PBE0-D3(BJ)/SMD//B3LYP-D4 predicts that the aqueous reaction of water with the SiO2 model cluster Si(OH)3-OSi(OSiH3)3 that breaks the Si–O bond (3 further explicit waters, in pure water, associative path) (remark: this method missed its lab check) has a Gibbs energy of the reactant complex relative to the separated reactants (25 °C) of 8.1 kJ/mol, a Gibbs energy of the first intermediate relative to the separated reactants (adduct, 25 °C) of 51.6 kJ/mol, a Gibbs energy of the second intermediate relative to the separated reactants (adduct, 25 °C) of 76.4 kJ/mol, a Gibbs energy of the third transition state relative to the separated reactants (H transfer, 25 °C) of 76.1 kJ/mol, a Gibbs energy of the third intermediate relative to the separated reactants (adduct, 25 °C) of 78.3 kJ/mol and a Gibbs energy of the product complex relative to the separated reactants (25 °C) of 26.7 kJ/mol.
ωB97M-V/SMD//B3LYP-D4 predicts that cleavage of Si–P in SiF3–PH2 by OH⁻ (aq.), phosphorus-doped Si cluster model (3 further explicit waters, etchant at 1 mol/L, associative path) (remark: this method missed its lab check) has a Gibbs energy of the reactant complex relative to the separated reactants (25 °C) of 30.7 kJ/mol, a Gibbs energy of the first intermediate relative to the separated reactants (adduct, 25 °C) of -72.3 kJ/mol, a Gibbs energy of the second transition state relative to the separated reactants (Si-P breaks, 25 °C) of -16.1 kJ/mol, a Gibbs energy of the second intermediate relative to the separated reactants (with the bond broken and a new group on the center, 25 °C) of -31.2 kJ/mol and a Gibbs energy of the product complex relative to the separated reactants (25 °C) of -159.5 kJ/mol.
ωB97M-V/C-PCM//B3LYP-D4 gives the aqueous cleavage of the Si-Ge bond of Si(GeH3)2(OH)-GeH3 (a cluster model of SiGe) by water (helped by H3PO4) (3 further explicit waters, etchant at 1 mol/L, direct path with no adduct) (remark: this method missed its lab check) a Gibbs energy of the reactant complex relative to the separated reactants (25 °C) of 17.4 kJ/mol, a Gibbs energy of the first transition state relative to the separated reactants (Si-O forms, Si-Ge breaks and H transfer, 25 °C) of 104.2 kJ/mol, a Gibbs energy of the intermediate relative to the separated reactants (with the bond broken and a new group on the center, 25 °C) of 89.5 kJ/mol, a Gibbs energy of the second transition state relative to the separated reactants (2 H transfers, 25 °C) of 90.1 kJ/mol and a Gibbs energy of the product complex relative to the separated reactants (25 °C) of -49.0 kJ/mol.
ωB97M-V/SMD//B3LYP-D4 gives Si-Ge bond oxidation by H2O2 + F⁻ (aqueous, SiGe cluster model SiH(GeH3)2-GeH3) (3 further explicit waters, etchant at 1 mol/L, its parts already together, multistep oxidation) (remark: this method missed its lab check) a Gibbs energy of the reactant complex relative to the separated reactants (25 °C) of 22.0 kJ/mol, a Gibbs energy of the first transition state relative to the separated reactants (Si-O forms and 2 H transfers, 25 °C) of 82.6 kJ/mol, a Gibbs energy of the intermediate relative to the separated reactants (adduct, 25 °C) of 74.5 kJ/mol, a Gibbs energy of the second transition state relative to the separated reactants (Ge-O forms, Si-Ge breaks, O-O breaks and H transfer, 25 °C) of 110.2 kJ/mol and a Gibbs energy of the product complex relative to the separated reactants (25 °C) of -391.9 kJ/mol.
DLPNO-CCSD(T)/CBS//B3LYP-D4 plus ωB97M-V/SMD solvation predicts that the B-O bond-breaking reaction of water with the borosilicate glass model B(OH)2-OSi(OH)3 in aqueous solution (2 further explicit waters, in pure water, associative path) (remark: this method missed its lab check) has a Gibbs energy of the reactant complex relative to the separated reactants (25 °C) of 13.7 kJ/mol, a Gibbs energy of the first transition state relative to the separated reactants (B-O forms, 25 °C) of 48.1 kJ/mol, a Gibbs energy of the first intermediate relative to the separated reactants (adduct, 25 °C) of 47.1 kJ/mol, a Gibbs energy of the second transition state relative to the separated reactants (3 H transfers, 25 °C) of 83.5 kJ/mol, a Gibbs energy of the second intermediate relative to the separated reactants (adduct, 25 °C) of 66.1 kJ/mol and a Gibbs energy of the third intermediate relative to the separated reactants (adduct, 25 °C) of 83.3 kJ/mol.
ωB97M-V/C-PCM//B3LYP-D4 predicts that the aqueous cleavage of the Sn-O bond of Sn(OH)3-OIn(OH)2(H2O) (a cluster model of an oxide of In, Ga, Zn or Sn, such as IGZO or ITO) by acid hydrolysis with H3O⁺ (3 further explicit waters, etchant at 1 mol/L, hydrolysis) (remark: this method missed its lab check; includes the metal's uptake of water; the metal may hold too few waters; forms with a further bridge, which can be much lower, were left out) has a Gibbs energy of the reactant complex relative to the separated reactants (25 °C) of -143.6 kJ/mol, a Gibbs energy of the transition state relative to the separated reactants (Sn-O breaks and H transfer, 25 °C) of -90.0 kJ/mol and a Gibbs energy of the product complex relative to the separated reactants (25 °C) of -105.5 kJ/mol.
ωB97M-V/C-PCM//B3LYP-D4 predicts that the reaction in which OH⁻, accompanied by N(CH3)4⁺, splits the Si–N bond of the silicon nitride model fragment Si(NHSiH3)2(NH2)-NH2 in an aqueous medium (3 further explicit waters, etchant at 1 mol/L, its parts already together, associative path) (remark: this method missed its lab check) has a Gibbs energy of the reactant complex relative to the separated reactants (25 °C) of 30.9 kJ/mol, a Gibbs energy of the first transition state relative to the separated reactants (Si-O forms, 25 °C) of 51.7 kJ/mol, a Gibbs energy of the first intermediate relative to the separated reactants (adduct, 25 °C) of 21.1 kJ/mol, a Gibbs energy of the second intermediate relative to the separated reactants (adduct, 25 °C) of 14.3 kJ/mol, a Gibbs energy of the third transition state relative to the separated reactants (Si-N breaks, 25 °C) of 11.5 kJ/mol and a Gibbs energy of the product complex relative to the separated reactants (25 °C) of -51.4 kJ/mol.
ωB97M-V/C-PCM//B3LYP-D4 gives the oxidative attack of aqueous HO2⁻ on the Si–Ge bond of the SiH2(GeH3)–GeH3 cluster model of SiGe (4 further explicit waters, etchant at 1 mol/L, multistep oxidation) (remark: this method missed its lab check) a Gibbs energy of the reactant complex relative to the separated reactants (25 °C) of 27.6 kJ/mol, a Gibbs energy of the first transition state relative to the separated reactants (Si-O forms, 25 °C) of 26.7 kJ/mol, a Gibbs energy of the intermediate relative to the separated reactants (adduct, 25 °C) of 4.8 kJ/mol, a Gibbs energy of the second transition state relative to the separated reactants (Ge-O forms, Si-Ge breaks, O-O breaks and H transfer, 25 °C) of 39.3 kJ/mol and a Gibbs energy of the product complex relative to the separated reactants (25 °C) of -420.5 kJ/mol.
PBE0-D3(BJ)/SMD//B3LYP-D4 predicts that HF-induced Si-Br cleavage in Si(SiH3)3-Br (halogen-etched Si cluster model, aqueous) (4 further explicit waters, etchant at 1 mol/L, associative path) (remark: this method missed its lab check) has a Gibbs energy of the reactant complex relative to the separated reactants (25 °C) of 35.1 kJ/mol, a Gibbs energy of the intermediate relative to the separated reactants (adduct, 25 °C) of 4.0 kJ/mol and a Gibbs energy of the product complex relative to the separated reactants (25 °C) of -15.1 kJ/mol.
ωB97M-V/SMD//B3LYP-D4 predicts that wet-chemical Si-Ge bond oxidation in SiGe (SiH3-GeH3 cluster) by aqueous H2O2 containing HF (3 further explicit waters, etchant at 1 mol/L, its parts already together, multistep oxidation) (remark: this method missed its lab check) has a Gibbs energy of the reactant complex relative to the separated reactants (25 °C) of 23.8 kJ/mol, a Gibbs energy of the intermediate relative to the separated reactants (adduct, 25 °C) of 106.6 kJ/mol, a Gibbs energy of the second transition state relative to the separated reactants (Ge-O forms, Si-Ge breaks, O-O breaks and 2 H transfers, 25 °C) of 130.7 kJ/mol and a Gibbs energy of the product complex relative to the separated reactants (25 °C) of -410.6 kJ/mol.
ωB97M-V/C-PCM//B3LYP-D4 gives HF attack on SiF3-CH2Si(OH)3 (a cluster representing SiC or SiCO) in water leading to Si–C cleavage (3 further explicit waters, etchant at 1 mol/L, associative path) (remark: this method missed its lab check) a Gibbs energy of the reactant complex relative to the separated reactants (25 °C) of 23.4 kJ/mol, a Gibbs energy of the first transition state relative to the separated reactants (Si-F forms and H transfer, 25 °C) of 38.3 kJ/mol, a Gibbs energy of the intermediate relative to the separated reactants (adduct, 25 °C) of 23.0 kJ/mol, a Gibbs energy of the second transition state relative to the separated reactants (Si-O forms, Si-C breaks and H transfer, 25 °C) of 143.3 kJ/mol and a Gibbs energy of the product complex relative to the separated reactants (25 °C) of -71.4 kJ/mol.
r²SCAN-D4/SMD//B3LYP-D4 predicts that the aqueous cleavage of the Si-O bond of SiF-O at a corner of the cube Si8O12, whose other corners bear H (a cluster model of SiO2) by F⁻ (3 further explicit waters, etchant at 1 mol/L, associative path) (remark: this method missed its lab check) has a Gibbs energy of the reactant complex relative to the separated reactants (25 °C) of 33.4 kJ/mol, a Gibbs energy of the first transition state relative to the separated reactants (Si-F forms, 25 °C) of 37.5 kJ/mol, a Gibbs energy of the intermediate relative to the separated reactants (adduct, 25 °C) of 16.0 kJ/mol, a Gibbs energy of the second transition state relative to the separated reactants (Si-O breaks, 25 °C) of 58.3 kJ/mol and a Gibbs energy of the product complex relative to the separated reactants (25 °C) of 1.4 kJ/mol.